{"compound": "melt-quenched amorphous O0.6667Hf0.1667Si0.1667", "system": "Sc substitutional on Hf, site average", "method": "HSE06 hybrid DFT", "remark": "this method failed its lab check; a learned potential made the glass", "transition level ε(0/-) measured from the VBM [eV]": 1.14, "transition level ε(0/-) measured down from the CBM [eV]": 4.80}
{"compound": "melt-quenched amorphous As18P9Se52Te21", "method": "r²SCAN with HSE06's shift", "remark": "a learned potential made the glass", "index of refraction at 1550 nm": 3.173}
{"compound": "amorphous In55Zn45 oxide", "method": "r²SCAN+rVV10", "remark": "a learned potential made the glass", "Cahill minimum lattice thermal conductivity at 300 K [W/mK]": 0.88, "Cahill–Pohl κ_min in the high-temperature limit [W/mK]": 0.97, "speed of sound (longitudinal) [km/s]": 4.81, "shear wave speed [km/s]": 2.40}
{"compound": "amorphous Si65Ge15B11La9 oxide", "method": "r²SCAN+rVV10", "remark": "a learned potential made the glass; this method failed its lab check; its conductivities tend to be low", "100 K thermal conductivity by the Allen-Feldman (AF) method [W/mK]": 0.376, "150 K thermal conductivity by the Allen-Feldman (AF) method [W/mK]": 0.492, "200 K thermal conductivity by the Allen-Feldman (AF) method [W/mK]": 0.570, "250 K thermal conductivity by the Allen-Feldman (AF) method [W/mK]": 0.626, "400 K thermal conductivity by the Allen-Feldman (AF) method [W/mK]": 0.728, "500 K thermal conductivity by the Allen-Feldman (AF) method [W/mK]": 0.766}